Calculated properties

Q: What does DFT-PBEsol give for a Mn-on-Ti substitution (next to 9 Pd and 5 Ti) in Ti3Pd5 [P4/mmm] (substitution level 1/12)?
A: The DOS within ~0.4 eV of EF is 0.723 states/eV per atom, the spin polarization ratio near the Fermi energy is -3.21 %, the net spin magnetisation per cell is 4.098 μ_B and the largest atomic spin magnetic moment is 3.751 μ_B.

Q: What does DFT-PBEsol give for a W-on-Ca substitution in CaY2Al9 [R-3m] (substitution level 1/4)?
A: The DOS within ~0.4 eV of EF is 0.491 states/eV per atom.

Q: What does optB88-vdW give for a neutral Te monovacancy (site 3 of 8) in HfZr2PtTe8 [P3m1] (36 atoms per supercell)?
A: The DOS within ~0.4 eV of EF is 0.402 states/eV per atom.

Task: estimate the DFT-PBEsol result for a neutral V-on-Al antisite in V3Al [Fm-3m] (32-atom cell) (remark: doubtful: the average over energy may be far from the value at the Fermi level itself, and can even change the other way).
Answer: DOS within ~0.4 eV of EF 1.122 states/eV per atom

Task: estimate the DFT-HSE06 result for Ca2Pd6Sb3 [P31m].
Answer: DOS within ~0.4 eV of EF 0.242 states/eV per atom

Task: estimate the DFT-HSE06 result for a Ga-on-Co substitution (next to 9 Co and 3 Pd) in MnFe2Co4Pd2 [P3m1] (25% Ga doping).
Answer: DOS within ~0.4 eV of EF 0.328 states/eV per atom, spin polarization ratio near the Fermi energy -30.66 %, net spin magnetisation per cell 16.18 μ_B and largest atomic spin magnetic moment 3.698 μ_B

Q: What does DFT-HSE06 give for Y4IrSi7 [P-6m2] (middle pair) (remark: doubtful)?
A: The DOS within ~0.4 eV of EF is 0.293 states/eV per atom.

Q: What does DFT-PBEsol give for an Al-on-Ga substitution (next to 1 Fe and 10 Ga) in MnFeGa12 [Amm2] (substitution level 1/24) (remark: doubtful: the cells may differ in a second way, such as a distortion that only some of them made, so their differences needn't come from the stated change)?
A: The DOS within ~0.4 eV of EF is 0.360 states/eV per atom.

Task: estimate the WC result for rock-salt CoO [Fm-3m].
Answer: DOS within ~0.4 eV of EF 1.515 states/eV per atom, spin polarization ratio near the Fermi energy -63.53 % and largest atomic spin magnetic moment 2.308 μ_B
As measured, it has an ordered moment of 3.8 μB (for Co, bulk).

Q: What does DFT-HSE06 give for Si substituting for Rh in CsCl-type RhIn [Pm-3m] (1 in 16)?
A: The DOS within ~0.4 eV of EF is 0.362 states/eV per atom.

Q: What does DFT-r2SCAN give for a neutral Ta vacancy (site 3 of 3) in Ta3Mo [I4/mmm] (32-atom cell)?
A: The DOS within ~0.4 eV of EF is 1.028 states/eV per atom.

Q: What does r2SCAN+D3(BJ) give for a neutral O interstitial in Au [R-3m] (27-atom cell) (remark: doubtful)?
A: The DOS within ~0.4 eV of EF is 0.234 states/eV per atom.

Q: What does DFT-PBEsol give for a neutral Al-on-Ag antisite defect (next to 8 Ag and 4 Al) in AgAl [C2/m] (24 atoms per supercell)?
A: The DOS within ~0.4 eV of EF is 0.280 states/eV per atom.

Task: estimate the HSEsol result for YPt2Ge [P63/mmc].
Answer: DOS within ~0.4 eV of EF 0.278 states/eV per atom

Task: estimate the DFT-r2SCAN result for a neutral Ag vacancy in Au2AgAl [P4/mmm] (32-atom cell).
Answer: DOS within ~0.4 eV of EF 0.273 states/eV per atom

Task: estimate the v2-sregTM result for Pt substituting for Pd (5-fold site) in MgPd4Sn2 [R-3m] (1 in 16).
Answer: DOS within ~0.4 eV of EF 0.468 states/eV per atom